{"compound": "rhombohedral BAl4PSb4", "space_group": "R3m, No. 160", "method": "r2SCAN", "theoretical density [g/cm^3]": 4.164, "average nearest-neighbor distance [Å]": 2.471, "cell length a [Å]": 4.139, "c-axis length [Å]": 51.33, "average B-site bond length (4 nearest neighbors) [Å]": 2.442}
{"compound": "monoclinic Ti5Te6Se2", "space_group": "C2/m, No. 12", "method": "PBEsol", "theoretical density [g/cm^3]": 6.243, "average nearest-neighbor distance [Å]": 2.623, "cell length a [Å]": 12.46, "b [Å]": 7.608, "c-axis length [Å]": 8.898, "β (conventional cell) [degrees]": 132.8}